| crystal | case | theory | result |
|---|---|---|---|
| SiF3-NHSiH3 (silicon nitride cluster model) + OH⁻ in water at the first intermediate of Si-N cleavage | 3 further explicit waters, etchant at 1 mol/L, associative path; at this point: adduct | B3LYP-D4/C-PCM | Si–N(leaving group) distance 1.735 Å; Si–O bond distance (new bond) 1.679 Å; entering group–reaction centre–leaving group bond angle 125 ° |
| fourth transition state in the aqueous cleavage of the Si-N bond of Si(NH2)3-NHSiH3 (a cluster model of silicon nitride) by H3PO4 with H3O⁺ | 3 further explicit waters, etchant at 1 mol/L, its parts already together, associative path; at this point: 2 H transfers | B3LYP-D4/C-PCM | Si–N(leaving group) distance 1.782 Å; imaginary frequency magnitude 413 cm^-1 |
| second intermediate in the aqueous cleavage of the Si-N bond of Si(NH2)3-NH2 (a cluster model of silicon nitride) by HF2⁻ with NH4⁺ | 3 further explicit waters, etchant at 1 mol/L, its parts already together, associative path; at this point: adduct | B3LYP-D4/C-PCM | Si–N(leaving group) distance 1.973 Å; Si–F bond distance (new bond) 1.705 Å; entering group–reaction centre–leaving group bond angle 175 ° |
| third intermediate in the aqueous cleavage of the Si-N bond of Si(NH2)3-N(SiH3)2 (a cluster model of silicon nitride) by two HF | 3 further explicit waters, etchant at 1 mol/L, its parts already together, associative path; at this point: adduct | B3LYP-D4/C-PCM | Si–N(leaving group) distance 1.841 Å |
| first transition state in the aqueous cleavage of the Si-N bond of Si(NH2)3-NH2 (a cluster model of silicon nitride) by water (helped by F⁻) | 3 further explicit waters, etchant at 1 mol/L, associative path; at this point: Si-O forms | B3LYP-D4/C-PCM | Si–N(leaving group) distance 1.841 Å; imaginary frequency magnitude 115 cm^-1; length of the forming Si–O bond 2.698 Å; forming bond–leaving group bond angle 73 ° |
| fourth transition state in the aqueous cleavage of the Si-N bond of Si(NH2)3-NHSiH3 (a cluster model of silicon nitride) by H3PO4 | 3 further explicit waters, etchant at 1 mol/L, associative path; at this point: 2 H transfers | B3LYP-D4/C-PCM | Si–N(leaving group) distance 1.988 Å; imaginary frequency magnitude 677 cm^-1 |
| second transition state in the aqueous cleavage of the Si-N bond of Si(NH2)3-N(SiH3)2 (a cluster model of silicon nitride) by HF with H3O⁺ | 3 further explicit waters, etchant at 1 mol/L, its parts already together, associative path; at this point: 2 H transfers | B3LYP-D4/C-PCM | Si–N(leaving group) distance 1.738 Å; imaginary frequency magnitude 639 cm^-1 |
| first intermediate formed when water, aided by NH3, cleaves the Si-N bond of the silicon nitride model cluster SiF3-N(SiH3)2 in aqueous solution | 3 further explicit waters, etchant at 1 mol/L, associative path; at this point: adduct | B3LYP-D4/C-PCM | Si–N(leaving group) distance 1.736 Å; Si–O bond distance (new bond) 1.721 Å; entering group–reaction centre–leaving group bond angle 123 ° |
| third intermediate in the aqueous cleavage of the Si-N bond of Si(NHSiH3)(OH)2-NHSiH3 (a cluster model of silicon nitride) by water (helped by H3PO4) | 3 further explicit waters, etchant at 1 mol/L, associative path; at this point: adduct | B3LYP-D4/C-PCM | Si–N(leaving group) distance 1.999 Å |
| first saddle point on the pathway for aqueous-phase Si–N cleavage by HCl in a Si(OH)3–NH2 cluster representing silicon nitride | 3 further explicit waters, etchant at 1 mol/L, its parts already together, associative path; at this point: Si-Cl forms | B3LYP-D4/C-PCM | Si–N(leaving group) distance 1.880 Å; imaginary frequency magnitude 93 cm^-1; length of the forming Si–Cl bond 2.609 Å; forming bond–leaving group bond angle 173 ° |
| first transition state in the aqueous cleavage of the Si-N bond of Si(OH)2-NH in the ring Si(OH)2NH(SiH2NH) (a cluster model of silicon nitride) by OH⁻ | 3 further explicit waters, etchant at 1 mol/L, associative path; at this point: Si-O forms | B3LYP-D4/C-PCM | Si–N(leaving group) distance 1.753 Å; imaginary frequency magnitude 134 cm^-1; length of the forming Si–O bond 2.585 Å; forming bond–leaving group bond angle 82 ° |
| second intermediate in the aqueous cleavage of the Si-N bond of Si(NH2)3-NHSiH3 (a cluster model of silicon nitride) by HF with HCl | 3 further explicit waters, etchant at 1 mol/L, its parts already together, associative path; at this point: adduct | B3LYP-D4/C-PCM | Si–N(leaving group) distance 1.779 Å |
| the fourth transition state in the aqueous cleavage of the Si-N bond of Si(OSiH3)2(NH2)-NHSiH3 (a cluster model of silicon oxynitride) by F⁻ | 3 further explicit waters, etchant at 1 mol/L, associative path; at this point: H transfer | B3LYP-D4/C-PCM | Si–N(leaving group) distance 1.899 Å; imaginary frequency magnitude 985 cm^-1 |
| the second intermediate in the aqueous cleavage of the Si-N bond of Si(NH2)3-N(SiH3)2 (a cluster model of silicon nitride) by water (helped by NH4⁺) | 3 further explicit waters, etchant at 1 mol/L, associative path; at this point: adduct | B3LYP-D4/C-PCM | Si–N(leaving group) distance 1.757 Å; Si–O bond distance (new bond) 1.648 Å; entering group–reaction centre–leaving group bond angle 114 ° |
| the second intermediate in the aqueous cleavage of the Si-N bond of Si(OPO(OH)2)(OH)2-NHSiH3 (a cluster model of nitride in phosphoric acid) by F⁻ | 3 further explicit waters, etchant at 1 mol/L, associative path; at this point: adduct | B3LYP-D4/C-PCM | Si–N(leaving group) distance 2.010 Å; Si–F bond distance (new bond) 1.692 Å; entering group–reaction centre–leaving group bond angle 177 ° |
| second transition structure in the reaction where the OH⁻ anion cleaves the Si–N bond of Si(NH2)3–NHSiF3 (a molecular model of silicon nitride) in water | 3 further explicit waters, etchant at 1 mol/L, associative path; at this point: Si-N breaks | B3LYP-D4/C-PCM | Si–N(leaving group) distance 2.554 Å; imaginary frequency magnitude 121 cm^-1 |